When the reaction O-H* + MoCl5 → O-MoCl4* + HCl at a full inhibitor layer of ethanol (bound by EtOH + OH* → C2H5O* + H2O; 3.4 per nm²) on amorphous SiO2 with 4.1 OH per nm² (1.45 nm² cell, gas at 10 Pa) is calculated with transition-state theory on rev-vdW-DF2//r2SCAN+rVV10 (remark: not checked against measurements; one patch of a glass that a learned potential made; the slab has a lower form; with estimated vibrations), the log10 of the first-order rate constant for reaction of the adsorbed species, in s⁻¹, at 400 °C is -0.8.